First-principles data

Within DFT-r2SCAN, BaV2O4(SeO3)2·H2O [P21/c] is found to have an occupation n_5p per Ba atom of 6.0, an occupied Ba 5p band centre relative to the VBM of -10.03 eV, an occupation n_3d per V atom of 2.9, an occupied V 3d band centre relative to the VBM of -3.43 eV, an occupation n_1s per H atom of 0.3 and an occupied H 1s band centre relative to the VBM of -6.72 eV. Within r2SCAN+rVV10, Rb2SeI4 [I4/mmm] is found to have an occupation n_4p per Rb atom of 6.0, an occupied Rb 4p band centre relative to the VBM of -10.24 eV, an occupation n_4p per Se atom of 4.0, an occupied Se 4p band centre relative to the VBM of -2.58 eV, an occupation n_5p per I atom of 5.4 and an occupied I 5p band centre relative to the VBM of -1.56 eV. Ta2Hf3Ge3 [P63/mcm] was studied in DFT-r2SCAN, where its occupation n_4p per Ge atom equals 3.0 and its band center ε_4p − EF of occupied Ge states equals -3.82 eV. Within DFT-r2SCAN, IrFeSc4 [C2/c] is found to have an occupation n_3d per Sc atom of 1.9, a band center ε_3d − EF of occupied Sc states of -1.80 eV, an occupation n_3d per Fe atom of 6.9, a band center ε_3d − EF of occupied Fe states of -2.12 eV, an occupation n_5d per Ir atom of 8.2 and a band center ε_5d − EF of occupied Ir states of -2.98 eV. Within DFT-r2SCAN, MgCa2Si2 [P4/mbm] is found to have an occupation n_3p per Si atom of 3.8 and a band center ε_3p − EF of occupied Si states of -2.10 eV. Within r2SCAN+rVV10, Sr6SbP2I3 [C2/m] is found to have an occupation n_5p per I atom of 5.7 and an occupied I 5p band centre relative to the VBM of -3.76 eV. ordered CoIn0.5Ga0.5 [P4/mmm] was studied in DFT-r2SCAN, where its occupation n_3d per Co atom equals 8.0, its band center ε_3d − EF of occupied Co states equals -1.88 eV, its occupation n_5s per In atom equals 1.0, its band center ε_5s − EF of occupied In states equals -6.96 eV, its occupation n_5p per In atom equals 2.3 and its band center ε_5p − EF of occupied In states equals -4.37 eV. Pu2CrNa3Se6 [C2/m] was studied in DFT-r2SCAN, where its occupation n_3d per Cr atom equals 4.6, its occupied Cr 3d band centre relative to the VBM equals -2.65 eV, its occupation n_6d per Pu atom equals 2.0, its occupation n_5f per Pu atom equals 5.3, its occupied Pu 5f band centre relative to the VBM equals -0.87 eV and its occupation n_4p per Se atom equals 4.7. Within r2SCAN+rVV10, Mg2AgCs3Br8 [P-3m1] is found to have an occupation n_5p per Cs atom of 6.0, an occupied Cs 5p band centre relative to the VBM of -6.85 eV, an occupation n_4d per Ag atom of 9.9, an occupied Ag 4d band centre relative to the VBM of -1.73 eV, an occupation n_4p per Br atom of 5.7 and an occupied Br 4p band centre relative to the VBM of -1.41 eV. Within DFT-r2SCAN, MgBi2O5 [P21/c] is found to have an occupation n_6s per Bi atom of 1.4, an occupied Bi 6s band centre relative to the VBM of -8.73 eV, an occupation n_6p per Bi atom of 1.2, an occupied Bi 6p band centre relative to the VBM of -3.82 eV, an occupation n_2p per O atom of 5.1 and an occupied O 2p band centre relative to the VBM of -2.41 eV. PtSr3P2 [Pnma] was studied in r2SCAN+rVV10, where its occupation n_5d per Pt atom equals 9.3, its occupied Pt 5d band centre relative to the VBM equals -3.24 eV, its occupation n_3p per P atom equals 4.6 and its occupied P 3p band centre relative to the VBM equals -2.54 eV. PuGe3 [Pm-3m] was studied in DFT-r2SCAN, where its occupation n_4p per Ge atom equals 2.3 and its band center ε_4p − EF of occupied Ge states equals -3.13 eV.